Simulation summary

Calculations on tetragonal BaNbRhAs2 in I-4m2 with MS1 yield a density of states within about 0.2 eV of the Fermi level of 0.751 states/eV per atom.

Calculations on a neutral Al monovacancy (6-fold site) in monoclinic dialuminum trisulfide (Al2S3) in C2/m (in the aluminum-rich limit, using a cell of 60 atoms) with MACE-MPA-0+D3(BJ) (machine-learned potential) yield a defect formation energy of 4.74 eV.

With r2SCAN+SOC, we obtain for a (110)-oriented cubic HfRuSb surface in F-43m (13.2 Å thick layer) a work function of 4.04 eV.

Calculations on ZrTa2NbN4 in P4mm with MS-PBEl yield a density of states within about 0.4 eV of the Fermi level of 0.380 states/eV per atom.

With r2SCAN, we obtain for In on the Cd site in monoclinic Cd2MnSbO6 in C2/m (substituted fraction x = 1/8) (remark: not the ground state) a net spin moment of the cell of 17 μB and a largest spin moment on one atom of 3.760 μB.

Calculations on the (110) surface of SnTe2 in Pa-3 (7.9 Å film) with r2SCAN (remark: doubtful: the gap is so narrow that the bands may be crossed or inverted) yield a calculated band gap of 0.08 eV.

With PBEsol, we obtain for the (10-10) surface of Zr3RhGa5 in P-62m (22.9 Å film) a work function of 3.62 eV.

With r2SCAN+rVV10, we obtain for Mg on the Ge site (6-fold site) in titanite-type CaGe2O5 in C2/c (substituted fraction x = 1/8) a calculated gap between filled and empty levels of 0.989 eV.

Calculations on Cl on the Se site (next to 3 Pt) in rhombohedral Pt3NiSe8 in R-3m (substituted fraction x = 1/32) with r2SCAN+D3(BJ) yield a density of states within about 0.4 eV of the Fermi level of 0.249 states/eV per atom.

Calculations on Fe2P-type Pd2Ge with HISS+SOC yield a density of states within about 0.4 eV of the Fermi level of 0.170 states/eV per atom.

Calculations on a (010)-oriented α-osmium tetraphosphide surface (18.7 Å thick layer) with PBEsol yield an ionization potential of 5.39 eV.

With r2SCAN, we obtain for Be on the Al site (site 1 of 3) in monoclinic ordered Ga0.625Al0.375As0.875Sb0.125 in Pm (substituted fraction x = 1/6) a lattice constant a of 7.008 Å, a lattice constant b of 3.996 Å, a lattice constant c of 13.39 Å, a mean distance from the doped site to its 4 nearest neighbours of 2.307 Å and a change in volume per atom of -1.800 %.

With DD-RSH-CAM, we obtain for a neutral Sn-on-Sr antisite in rhombohedral SrSnF6 in R-3 (32-atom simulation cell) a calculated widest gap near the Fermi level of 8.839 eV and a calculated gap between filled and empty levels of 8.839 eV.

With LDA+SOC, we obtain for the (111) surface of Cs2WBr6 in Fm-3m (18.3 Å film) a density of states within about 0.2 eV of the Fermi level of 1.067 states/eV per atom.

Calculations on a neutral Be monovacancy in tetragonal beryllium selenide (BeSe) in P4/nmm (64-atom simulation cell) with r2SCAN+D3(BJ) yield a mean outward shift of the defect site's first shell of neighbours of -0.009 Å and a largest shift of a host atom of 0.050 Å.

With PBEsol, we obtain for trigonal IrAg2CuAl4 in P3m1 a density of states within about 0.2 eV of the Fermi level of 0.234 states/eV per atom, a shear modulus (Hill average) of 40.39 GPa, a Young's modulus (Hill average) of 110.0 GPa, an elastic constant C11 of 203.8 GPa, an elastic constant C12 of 113.2 GPa and an elastic constant C13 of 90.40 GPa.

Calculations on a (001) slab of Ni2AuCu8 (film thickness ~11 Å, plane indexed on the ordered lattice, Ag replacing the outermost Cu atoms) with HSE03 yield a density of states within about 0.2 eV of the Fermi level of 0.294 states/eV per atom.

Calculations on Si on the Ge site in tetragonal SrCuPtGe2 in I-4m2 (substituted fraction x = 1/10) with optB88-vdW (remark: doubtful: it includes the strain energy of another functional's geometry) yield a substitution energy of -0.24 eV.

Calculations on cubic PtPd6Cu in Fm-3m with v2-sregTM yield a density of states within about 0.4 eV of the Fermi level of 1.363 states/eV per atom.

Calculations on monoclinic RhNi5Cu6 in P2/m with r2SCAN yield a calculated band gap of 0.00 eV.

Calculations on a (110) slab of SrCaMgP2 (film thickness ~8 Å, plane indexed on the ordered lattice, Ba replacing the outermost Ca atoms) with HSE06 yield a calculated band gap of 1.22 eV.

Calculations on Co on the Rh site (site 2 of 3) in tetragonal Ca2RuRh3Si4 in P-4m2 (substituted fraction x = 1/12) with HSE06 yield a substitution energy of 1.95 eV.

Calculations on SrPbTi6O14 in Pm with MACE-MPA-0+D3(BJ) (machine-learned potential) yield a bulk modulus of 133 GPa.

Calculations on a (110)-oriented tetragonal Hf2VZn surface in P4/mmm (11.6 Å thick layer) with HSE06 yield a density of states within about 0.2 eV of the Fermi level of 0.838 states/eV per atom.

Calculations on Si on the As site (4-fold site) in orthorhombic Ca2AgCu4As3 in C222 (substituted fraction x = 1/9) with r2SCAN yield a substitution energy of 0.53 eV.

With LDA, we obtain for a neutral Na monovacancy (site 2 of 2) in rhombohedral Na2YInI6 in R3 (30-atom supercell, elemental reference states) (remark: doubtful: it includes the strain energy of another functional's geometry) a defect formation energy of 2.91 eV.

With r2SCAN, we obtain for a (10-10)-oriented rhombohedral MgLa3Zn4 surface in R-3m (4.4 Å thick layer) a surface energy of 0.97 J/m².

Calculations on a (11-20)-oriented rhombohedral perovskite barium cerium oxide surface (6.2 Å thick layer) with r2SCAN yield an ionization potential of 5.17 eV.

With PBEsol+U, we obtain for a neutral C monovacancy (site 2 of 2) in a sheet of zinc tetracyanidoborate (ZnB2C8N8) (19-atom simulation cell) a net spin moment of the cell of 2 μB and a largest spin moment on one atom of 1.223 μB.

With HSE06, we obtain for a (100)-oriented tetragonal LaYO2Te surface in I4mm (4.0 Å thick layer) a calculated smallest direct gap of 2.628 eV.

Calculations on monoclinic TiMo3S2Se6 in Cm with r2SCAN+D3(BJ) yield a density of states within about 0.4 eV of the Fermi level of 0.292 states/eV per atom.

Calculations on a neutral Co monovacancy (next to 8 Co and 4 Pd) in tetragonal Co3Pd in P4/mmm (in the cobalt-rich limit, using a cell of 32 atoms) with r2SCAN yield a defect formation energy of 1.48 eV.